First-principles data

## K<sub>2</sub>Sn(OH)<sub>6</sub> (R-3)
DFT (r2SCAN) results
average on-site IFC (K): 43 N/m
average on-site IFC (Sn): 457 N/m
average on-site IFC (O): 357 N/m
average on-site IFC (H): 260 N/m

## Nd(ClO<sub>4</sub>)<sub>3</sub> (P6<sub>3</sub>/m)
DFT (r2SCAN) results
average on-site IFC (Nd): 182 N/m
average on-site IFC (Cl): 1348 N/m
average on-site IFC (O): 359 N/m

## ilmenite-type CdGeO<sub>3</sub>
DFT (r2SCAN) results
average on-site IFC (Cd): 151 N/m
average on-site IFC (Ge): 403 N/m
average on-site IFC (O): 235 N/m

## Ca<sub>2</sub>Al<sub>3</sub>O<sub>5</sub>(OH)<sub>3</sub> (Cmce)
DFT (r2SCAN) results
average on-site IFC (Ca): 136 N/m
average on-site IFC (Al): 460 N/m
average on-site IFC (O): 313 N/m
average on-site IFC (H): 261 N/m

## Tl<sub>5</sub>Se<sub>2</sub>I (I4/mcm)
r2SCAN+rVV10 results
average on-site IFC (Tl): 30 N/m
average on-site IFC (Se): 42 N/m
average on-site IFC (I): 33 N/m

## Zr<sub>3</sub>Zn<sub>3</sub>N (Fd-3m)
DFT (r2SCAN) results
average on-site IFC (Zr): 168 N/m
average on-site IFC (Zn): 97 N/m
average on-site IFC (N): 184 N/m

## Fe<sub>3</sub>TiSn<sub>2</sub>(PO<sub>4</sub>)<sub>6</sub> (R3)
r2SCAN+U results
average on-site IFC (Fe): 263 N/m
average on-site IFC (Ti): 390 N/m
average on-site IFC (Sn): 107 N/m
average on-site IFC (P): 967 N/m
average on-site IFC (O): 337 N/m

## Mn<sub>5</sub>B<sub>6</sub> (Cmmm)
DFT (r2SCAN) results
average on-site IFC (Mn): 243 N/m
average on-site IFC (B): 242 N/m